| crystal | space group | system | method | result |
|---|---|---|---|---|
| YAsV2O8 | I-4m2, No. 119 | - | PET-OMat-S (machine-learned potential) | lowest Γ-point phonon frequency excluding acoustic modes (imaginary reported as negative) -218.9 cm-1 |
| ordered W0.75Mo0.25S0.75Se1.25 | P3m1, No. 156 | at 1.5 GPa | DFT (LDA) | V/N 18 Å³ per atom |